{"compound": "monoclinic ScAlO3 (001) surface", "space_group": "C2/m", "system": "t_film = 12.8 Å", "method": "DFT-PBE", "specific surface energy [J/m²]": 0.9}
{"compound": "orthorhombic NaTaO3 (001) surface", "space_group": "Pnma", "system": "t_film = 11.1 Å", "method": "PET-OMAD-S (machine-learned potential)", "specific surface energy [J/m²]": 1.1}
{"compound": "CuPt-type In0.5Ga0.5P (11-20) surface", "system": "t_film = 6.0 Å", "method": "DFT (r2SCAN)", "specific surface energy [J/m²]": 0.8}
{"compound": "cubic Ag (111) surface", "space_group": "Fm-3m", "system": "t_film = 14.0 Å", "method": "EAM (force field)", "specific surface energy [J/m²]": 0.6, "measured": "Ag (Fm-3m): mean surface energy = 1.14 J/m²"}